3C-silicon carbide in F-43m, cubic, C-site vacancy (VC), M_tot = 0 μ_B at q = +2, M_tot = 1 μ_B at q = +1 by DD-r2SCAN + one-dimensional multiphonon theory with HSE06 coupling (remark: such values missed their lab check badly, and real capture can be far faster) -> hole-capture cross section of the +1 charge state at 300 K, direct multiphonon process 1.9e-22 cm²
α-aluminum oxide in R-3c, rhombohedral, Mo substituting for Al (MoAl), M_tot = 1 μ_B at q = +2, M_tot = 2 μ_B at q = +1 by HISS + one-dimensional multiphonon theory with HSE06 coupling (remark: from an extrapolated curve; depends on where the coupling is taken; such values missed their lab check badly, and real capture can be far faster) -> hole-capture cross section of the +1 charge state at 300 K, direct multiphonon process 6e-22 cm²
Ge (germanium), As–C defect pair (AsGe–CGe), M_tot = 0 μ_B at q = +1, M_tot = 1 μ_B at q = 0 by DD-r2SCAN + one-dimensional multiphonon theory with HSE06 coupling (remark: a lower electronic state was found; the pair isn't bound at some charges; one vibration describes it poorly; other routes probably dominate; such values missed their lab check badly, and real capture can be far faster) -> hole-capture cross section of the 0 charge state at 300 K, direct multiphonon process 2.4e-20 cm²
diamond (carbon), S on a lattice site (SC), M_tot = 0 μ_B at q = 0, M_tot = 1 μ_B at q = -1 by HISS + one-dimensional multiphonon theory with HSE06 coupling (remark: such values missed their lab check badly, and real capture can be far faster) -> direct multiphonon electron capture cross-section at 300 K, charge state 0 4.4e-15 cm²
diamond cubic Si in Fd-3m, Bi on Si's site next to Sb on Si's site, net spin 1 μB at charge +1 and 0 μB at charge 0 by HISS + one-dimensional multiphonon theory with HSE06 coupling (remark: it has rearranged away from the named sites; the pair isn't bound at some charges; one vibration describes it poorly; from an extrapolated curve; near or past the s-wave limit, so it only shows fast capture; such values missed their lab check badly, and real capture can be far faster) -> direct multiphonon electron capture cross-section at 300 K, charge state +1 3.1e-12 cm²
monoclinic hafnia, Ba–H defect pair (Ba_Hf–H_i), M_tot = 1 μ_B at q = -2, M_tot = 0 μ_B at q = -3 by HSE06 + one-dimensional multiphonon theory (remark: one charge is never the lowest (negative U); such values missed their lab check badly, and real capture can be far faster) -> direct multiphonon electron capture cross-section at 300 K, charge state -2 1.4e-20 cm², direct multiphonon electron capture cross-section at 150 K, charge state -2 1.6e-22 cm², direct multiphonon electron capture cross-section at 450 K, charge state -2 1.5e-19 cm², direct multiphonon electron capture coefficient at 300 K for the defect in charge state -2 1.3e-13 cm³/s, local Arrhenius activation energy of the electron-capture cross-section σn at about 300 K, trap charge -2 before capture 0.16 eV
HfZrO4 (HZO) in Pc, monoclinic, Ag substituting for Hf (AgHf), M_tot = 1 μ_B at q = 0, M_tot = 0 μ_B at q = -1 by HSE06 + one-dimensional multiphonon theory (remark: the host also self-traps holes; near or past the s-wave limit, so it only shows fast capture; such values missed their lab check badly, and real capture can be far faster) -> hole-capture cross section of the -1 charge state at 300 K, direct multiphonon process 2.7e-13 cm², hole-capture cross section of the -1 charge state at 150 K, direct multiphonon process 5e-13 cm², hole-capture cross section of the -1 charge state at 450 K, direct multiphonon process 1.9e-13 cm², nonradiative hole capture coefficient at 300 K, direct multiphonon emission, for a centre initially in charge state -1 2e-06 cm³/s, activation energy of the hole capture cross section near 300 K for charge state -1 -0.02 eV
rutile TiO2 in P42/mnm, Pt on Ti's site, net spin 1 μB at charge -1 and 0 μB at charge -2 by DD-r2SCAN + one-dimensional multiphonon theory with HSE06 coupling (remark: the spin is unsure; depends on the cell's size; such values missed their lab check badly, and real capture can be far faster) -> direct multiphonon electron capture cross-section at 300 K, charge state -1 1.3e-16 cm²
bixbyite In2O3 in Ia-3, Cd on In's site, on the In site with 6 O neighbours at a mean 2.19 Å, net spin 2 μB at charge +1 and 1 μB at charge 0 by HISS + one-dimensional multiphonon theory with HSE06 coupling (remark: the same atoms are lower as another defect; the carrier changes its orbital on the way; the host also self-traps holes; from an extrapolated curve; such values missed their lab check badly, and real capture can be far faster) -> hole-capture cross section of the 0 charge state at 300 K, direct multiphonon process 7.9e-16 cm²
monoclinic ZrO2 in P21/c, interstitial C, net spin 1 μB at charge +3 and 0 μB at charge +2, in a metastable form at charge +3 by DD-r2SCAN + one-dimensional multiphonon theory with HSE06 coupling (remark: one charge is never the lowest (negative U); the host also self-traps holes; from an extrapolated curve; the repulsion is overstated; such values missed their lab check badly, and real capture can be far faster) -> hole-capture cross section of the +2 charge state at 300 K, direct multiphonon process 6.2e-19 cm²
AlN (aluminum nitride), Zn–vacancy defect pair (ZnAl–VN), M_tot = 1 μ_B at q = +1, M_tot = 0 μ_B at q = 0 by DD-r2SCAN + one-dimensional multiphonon theory with HSE06 coupling (remark: from an extrapolated curve; depends on where the coupling is taken; such values missed their lab check badly, and real capture can be far faster) -> hole-capture cross section of the 0 charge state at 300 K, direct multiphonon process 5.4e-18 cm²
GaN (gallium nitride), S–vacancy defect pair (SN–VN), M_tot = 0 μ_B at q = +2, M_tot = 1 μ_B at q = +1 by HSE06 + one-dimensional multiphonon theory (remark: the pair isn't bound at some charges; from an extrapolated curve; such values missed their lab check badly, and real capture can be far faster) -> direct multiphonon electron capture cross-section at 300 K, charge state +2 6.6e-14 cm², direct multiphonon electron capture cross-section at 150 K, charge state +2 1.4e-13 cm², direct multiphonon electron capture cross-section at 450 K, charge state +2 4.1e-14 cm², direct multiphonon electron capture coefficient at 300 K for the defect in charge state +2 1.7e-06 cm³/s, local Arrhenius activation energy of the electron-capture cross-section σn at about 300 K, trap charge +2 before capture -0.03 eV
zinc-blende GaP in F-43m, Cu on Ga's site, net spin 1 μB at charge -1 and 0 μB at charge -2 by HSE06 + one-dimensional multiphonon theory (remark: from an extrapolated curve; other routes probably dominate; such values missed their lab check badly, and real capture can be far faster) -> hole-capture cross section of the -2 charge state at 300 K, direct multiphonon process 7.2e-22 cm², hole-capture cross section of the -2 charge state at 150 K, direct multiphonon process 8.9e-24 cm², hole-capture cross section of the -2 charge state at 450 K, direct multiphonon process 2.6e-20 cm², nonradiative hole capture coefficient at 300 K, direct multiphonon emission, for a centre initially in charge state -2 1e-14 cm³/s, activation energy of the hole capture cross section near 300 K for charge state -2 0.21 eV
tetragonal HfSiO4 (hafnium silicate) in I41/amd, tetragonal, Mn substituting for Hf (MnHf), M_tot = 4 μ_B at q = -1, M_tot = 5 μ_B at q = -2 by HSE06 + one-dimensional multiphonon theory (remark: other routes probably dominate; depends on where the coupling is taken; such values missed their lab check badly, and real capture can be far faster) -> hole-capture cross section of the -2 charge state at 300 K, direct multiphonon process 7.6e-23 cm², hole-capture cross section of the -2 charge state at 150 K, direct multiphonon process 2.8e-23 cm², hole-capture cross section of the -2 charge state at 450 K, direct multiphonon process 3.5e-22 cm², nonradiative hole capture coefficient at 300 K, direct multiphonon emission, for a centre initially in charge state -2 4.7e-16 cm³/s, activation energy of the hole capture cross section near 300 K for charge state -2 0.07 eV
β-silicon nitride in P63/m, hexagonal, Mg–Si defect pair (MgSi–SiN), 3-fold Si-coordinated N site, mean distance 1.73 Å, total magnetic moment 1 μB for q = 0 and 0 μB for q = -1, metastable configuration for q = 0 by HISS + one-dimensional multiphonon theory with HSE06 coupling (remark: it has rearranged away from the named sites; such values missed their lab check badly, and real capture can be far faster) -> direct multiphonon electron capture cross-section at 300 K, charge state 0 2e-22 cm²
cubic Y2O3 in Ia-3, vanadium (V, which isn't a vacancy) on Y's site, on the Y site with 6 O neighbours at a mean 2.28 Å, net spin 0 μB at charge +2 and 1 μB at charge +1 by r2SCAN + one-dimensional multiphonon theory with HSE06 coupling (remark: the host also self-traps holes; such values missed their lab check badly, and real capture can be far faster) -> hole-capture cross section of the +1 charge state at 300 K, direct multiphonon process 1.5e-20 cm²
zinc-blende CdTe in F-43m, Ta on Cd's site, net spin 1 μB at charge +2 and 2 μB at charge +1 by r2SCAN + one-dimensional multiphonon theory with HSE06 coupling (remark: other routes probably dominate; such values missed their lab check badly, and real capture can be far faster) -> direct multiphonon electron capture cross-section at 300 K, charge state +2 2.8e-21 cm², hole-capture cross section of the +1 charge state at 300 K, direct multiphonon process 6.5e-22 cm²
zinc-blende GaAs in F-43m, interstitial N, net spin 1 μB at charge 0 and 0 μB at charge -1 by r2SCAN + one-dimensional multiphonon theory with HSE06 coupling (remark: from an extrapolated curve; other routes probably dominate; such values missed their lab check badly, and real capture can be far faster) -> hole-capture cross section of the -1 charge state at 300 K, direct multiphonon process 1.3e-16 cm²
antiferrodistortive STO, Sr-site vacancy (VSr), M_tot = 1 μ_B at q = -1, M_tot = 0 μ_B at q = -2 by HISS + one-dimensional multiphonon theory with HSE06 coupling (remark: one charge is never the lowest (negative U); depends on the cell's size; may include a distortion of the host itself; such values missed their lab check badly, and real capture can be far faster) -> direct multiphonon electron capture cross-section at 300 K, charge state -1 2.7e-22 cm²
ZnO (zinc oxide), P substituting for O (PO), M_tot = 1 μ_B at q = +2, M_tot = 0 μ_B at q = +1 by DD-r2SCAN + one-dimensional multiphonon theory with HSE06 coupling (remark: one charge is never the lowest (negative U); from an extrapolated curve; depends on where the coupling is taken; such values missed their lab check badly, and real capture can be far faster) -> hole-capture cross section of the +1 charge state at 300 K, direct multiphonon process 1.3e-20 cm²
rutile SnO2 in P42/mnm, Ga on Sn's site, net spin 2 μB at charge +1 and 1 μB at charge 0, in a metastable form at charge 0 by HISS + one-dimensional multiphonon theory with HSE06 coupling (remark: such values missed their lab check badly, and real capture can be far faster) -> hole-capture cross section of the 0 charge state at 300 K, direct multiphonon process 8.6e-15 cm²
ZnTe in F-43m, vacancy of Te, net spin 0 μB at charge +2 and 1 μB at charge +1 by HISS + one-dimensional multiphonon theory with HSE06 coupling (remark: one charge is never the lowest (negative U); one vibration describes it poorly; from an extrapolated curve; such values missed their lab check badly, and real capture can be far faster) -> hole-capture cross section of the +1 charge state at 300 K, direct multiphonon process 4.9e-19 cm²
MgO in Fm-3m, C on O's site, net spin 3 μB at charge +1 and 2 μB at charge 0 by HSE06 + one-dimensional multiphonon theory (remark: such values missed their lab check badly, and real capture can be far faster) -> hole-capture cross section of the 0 charge state at 300 K, direct multiphonon process 2e-18 cm², hole-capture cross section of the 0 charge state at 150 K, direct multiphonon process 1.5e-18 cm², hole-capture cross section of the 0 charge state at 450 K, direct multiphonon process 4e-18 cm², nonradiative hole capture coefficient at 300 K, direct multiphonon emission, for a centre initially in charge state 0 1.6e-11 cm³/s, activation energy of the hole capture cross section near 300 K for charge state 0 0.03 eV
AlAs (aluminum arsenide), As-site vacancy (VAs), M_tot = 0 μ_B at q = +1, M_tot = 1 μ_B at q = 0 by HISS + one-dimensional multiphonon theory with HSE06 coupling (remark: one charge is never the lowest (negative U); the carrier changes its orbital on the way; from an extrapolated curve; such values missed their lab check badly, and real capture can be far faster) -> hole-capture cross section of the 0 charge state at 300 K, direct multiphonon process 1.9e-21 cm²